Simulation summary

HSE06 on r2SCAN geometries run on amorphous InGaZnO4, Ga atom (bonded to 4 O; to 5 O without the defect; 3.92 Å from the defect) at interstitial H (charge +1; as a hydroxyl; nearest metals Zn at 2.2 Å, Zn at 2.4 Å, In at 2.5 Å, Ga at 2.7 Å and Ga at 2.8 Å) (remark: such values missed their lab check; a learned potential made the glass; the sign means little, as η is near 1) finished: NQCC C_Q for Ga-71 = -11.7 MHz